| Compound | Symmetry | Theory | Calculated band gap Eg [eV] |
|---|---|---|---|
| Mg₅SSe₃Te | R3m, No. 160 | HSE06+D3 | 1.08 |
| CsKSe₂ | Pmc2₁, No. 26 | hybrid DFT (HSE06) | 2.24 |